amorphous Ga-Zn-O with Ga:Zn = 1:5, Zn atom (neighbours O at 1.94, 1.94 and 2.02 Å; nearest metal Zn at 2.72 Å; 1.81 Å from the defect) with the most spin in its sphere at an O vacancy (charge +1; the missing O was bonded to 4 Zn; nearest metals Zn at 1.8 Å, Zn at 2.0 Å, Zn at 2.2 Å, Zn at 2.7 Å and Zn at 3.6 Å) / LAK on r²SCAN geometries (remark: not checked against measurements; a learned potential made the glass; the isotropic part lacks core polarization; this form is never the stable one in HSE06) / isotropic ⁶⁷Zn hyperfine coupling 214 MHz / principal ⁶⁷Zn hyperfine value (smallest in size) 202 MHz / principal ⁶⁷Zn hyperfine value (middle in size) 205 MHz / principal ⁶⁷Zn hyperfine value (largest in size) 235 MHz
an isolated pair of neutral Ar and Hg atoms, lowest electronic state found, relative to the separate atoms / scalar-relativistic Hartree-Fock (remark: not checked against measurements) / interaction energy (1.3 Å apart) 52.18 eV / interaction energy (1.4 Å apart) 36.48 eV / interaction energy (1.5 Å apart) 25.74 eV / interaction energy (1.6 Å apart) 18.34 eV / interaction energy (1.8 Å apart) 9.619 eV / interaction energy (2 Å apart) 5.263 eV
Ir (#225), P interstitial migration, under 1 bar each of PH3 and H2, as if the solution stayed dilute and no compound formed / RPBE + harmonic transition-state theory on rescaled r²SCAN geometries and vibrations (remark: not checked against measurements; the small cell strains the interstitial, raising its energy; the small cell strains the saddle, raising its energy) / log10 of the permeability in atoms/(m s) (100 °C) -48.0 / log10 of the permeability in atoms/(m s) (400 °C) -16.4 / log10 of the permeability in atoms/(m s) (800 °C) -1.6
MoO$_{2}$(acac)* → MoO$_{2}$* + acac* on Mo(111), acac: acetylacetonate / r²SCAN+rVV10//rev-vdW-DF2 (remark: this method puts whole depositions too far uphill) / reaction energy (each species adsorbed separately) -0.59 eV
amorphous Si4O5N2, reaction Si-O + HF → Si-F + H-O of one molecule with one Si-O bond, at one 1.61 Å bond picked as typical, with the attacked Si bonded to 2 O and 2 N, and the leaving O to 2 Si at an angle of 167° to the bond, in the product / r²SCAN+rVV10 (remark: a learned potential made the glass) / distance from the attacked Si to the leaving O 2.61 Å / distance from the attacked Si to the molecule's F 1.60 Å / distance from the molecule's F to the transferred H 3.82 Å / distance from the leaving O to the transferred H 0.97 Å
breaking of the Si-O bond in a cluster model of SiO$_{2}$, Si(OH)$_{3}$-OSiF$_{3}$, on reaction with H$_{3}$PO$_{4}$ in the aqueous phase, 3 further explicit waters, etchant at 1 mol/L, associative path / B3LYP-D4/C-PCM (remark: this method missed its lab check) / Gibbs energy rise at 25 °C (between the two points that set ωB97M-V's barrier) 55.5 kJ/mol
4H-SiC (P63mc), interstitial Ti, 4H polytype, charge +2, spin 1, about C3v symmetry, nucleus: Ti with 6 C at 2.09 to 2.34 Å and 6 Si at 2.22 to 2.53 Å, part of the defect and with the most spin / r²SCAN on HSE06 geometries (remark: transition-metal guests' couplings missed their lab check; the orbital term is left out, and may be large; in a test radical the isotropic part was over 25% off the all-electron value) / axial ⁴⁷Ti hyperfine coupling b (A∥ = a + 2b) 3.05 MHz
Os (P63/mmc), Sn on Os's site at the I2 stacking fault on (0001) / r²SCAN (remark: this method missed its lab check; the reference site may not be converged) / change in the fault energy per 1% of sites (estimated for a dilute random solution) -51.6 mJ/m²
dissociative electron attachment to gas-phase GeF(OH)$_{3}$ yielding F⁻ and Ge(OH)$_{3}$ / ωB97M-V//ωB97X-D3(BJ) (remark: not checked against measurements) / thermochemical threshold energy at 0 K 2.10 eV
gaseous AlBr, name: aluminium monobromide / ωB97M-V//ωB97X-D3(BJ) / change in the cation's energy on relaxing from the neutral's geometry -0.08 eV / change in the anion's energy on relaxing from the neutral's geometry -0.11 eV
gas-phase formation of W(C$_{2}$H$_{5}$)Cl$_{5}$ and Al(C$_{2}$H$_{5}$)$_{2}$Cl from WCl$_{6}$ and Al(C$_{2}$H$_{5}$)$_{3}$ via ligand exchange / ωB97M-V//ωB97X-D3(BJ) (remark: not checked against measurements) / activation enthalpy at 298 K (from separated reactants, singlet path) 53.4 kJ/mol
electron-impact fragmentation of MoOFCl gas into the cation MoOF⁺ and the atomic anion Cl⁻ / ωB97M-V//ωB97X-D3(BJ) (remark: not checked against measurements) / thermochemical threshold energy at 0 K 9.18 eV
gaseous SnMe(OMe)3, name: trimethoxo(methyl)tin / ωB97M-V//ωB97X-D3(BJ) / change in the cation's energy on relaxing from the neutral's geometry -0.82 eV
TiCl$_{4}$ precursor or reactant on an unpassivated monoclinic ZrO$_{2}$($\bar{1}$11) surface, coverage 0.75 per nm², intact / r²SCAN+rVV10 / shortest bond from adsorbate Cl to surface Zr 2.77 Å / shortest bond from adsorbate Ti to surface O 1.74 Å / largest change in Ti-Cl bond length on adsorption 0.370 Å
Ruddlesden-Popper form of Ca$_{2}$HfO$_{4}$, (001) film at 0% biaxial strain, space group Pbca, the ideal Ruddlesden-Popper cell's axes a ≤ b / PBEsol on r²SCAN+rVV10 geometries (remark: this method missed its lab check) / optical permittivity along a 4.06 / optical permittivity along b 4.06 / optical permittivity along c 4.00
dissociative electron ionisation of an isolated WOI$_{2}$ molecule giving neutral WOI, I⁺ and 2 outgoing electrons / B2GP-PLYP-D3(BJ)//ωB97X-D3(BJ) (remark: not checked against measurements; includes a large, rough spin-orbit shift) / thermochemical threshold energy at 0 K 13.82 eV